First-principles data

Formula & Symmetry & Case & Theory & Remark & Result \\
\hline
Nb$_3$VC$_2$N$_2$ & P3m1, trigonal & - & MACE-MPA-0 (machine-learned potential) & - & shear modulus (Hill average) 101.7 GPa; Young's modulus (Hill average) 275.0 GPa; elastic constant C11 470.3 GPa; elastic constant C12 226.9 GPa; elastic constant C13 206.9 GPa; elastic constant C33 577.0 GPa \\
Pd$_5$Co & P$\bar{6}$m2, hexagonal & -0.8% biaxial strain in the (0001) plane & PBEsol & doubtful & magnetocrystalline anisotropy (positive for an easy axis) 0.041 meV/atom; magnetocrystalline anisotropy per volume (positive for an easy axis) 0.475 MJ/m³ \\
Zr$_3$TiC$_2$In$_2$ & P3m1, trigonal & - & PET-MAD-S 1.6 (machine-learned potential) & - & formation energy -0.82 eV per atom \\
NiCoVSi$_3$ & R3m, rhombohedral & +1.5% uniaxial strain along [1-100] & HSE06 & - & calculated band gap 0.26 eV \\